Simulation summary

When a Cl atom (bonded to Si) of intact adsorbed SiCl4 on beta-Si3N4 (0001) (clean surface) (surface coverage 0.67 nm⁻²) is calculated with r2SCAN ΔSCF on r2SCAN+rVV10 geometries (remark: not checked against measurements; the surface is metastable, as it has a lower form; at best metastable, as a reacted form is lower), the initial-state contribution to the Cl 2p3/2 core-level shift relative to Cl bonded to Si in gas-phase SiCl4 is 0.63 eV.
When oxygen vacancy (V_O) close to the interface between amorphous SiO2 and amorphous InGaZnO4 (model 2) (5.4 Å into the amorphous SiO2 from interface 1, total charge 0, reaction: Si-Si + HF → Si-F + H-Si) is calculated with r²SCAN (remark: one path at one site in one model; not checked against measurements), the energy change from the isolated neutral site and gaseous HF to the initial state is -0.47 eV, the ETS − E(site⁰) − E(HF, gas) is 1.48 eV and the relative energy of the final state (zero: separated neutral site and HF gas molecule) is -1.37 eV.